Simulation summary

According to r2SCAN, monoclinic KV₅S₈ (Cm) has a maximum on-site magnetic moment of 1.67 μB, a net magnetization of 0.09 T and a min(E_non-FM) − E_FM of -20 meV per magnetic atom. According to r²SCAN+rVV10, tetragonal RbTi(CO₃)₂ (P-4n2) has a magnetic moment per atom of 0.00 Bohr magnetons per atom. At the PBE level, Ni2Mn3O8 (C2/m) shows a theoretical density of 5.25 g/cm3, an energy relative to competing phases of 37 meV per atom and a cohesive energy of 4.94 eV per atom. At the PBE level, monoclinic AlCr₂O₅ (C2/c) shows a maximum on-site magnetic moment of 1.95 μB, a net magnetization of 0.00 T and a min(E_non-FM) − E_FM of -1 meV per magnetic atom.